formula; symmetry; case; functional; result
WMoSTe3; P2_1/m; -; HSEsol; "calculated smallest direct gap 1.349 eV; median energy of the optical transitions 3.820 eV"
PbSn2Te3(010); Immm; 6.3 Å slab; r2SCAN; calculated smallest direct gap 1.023 eV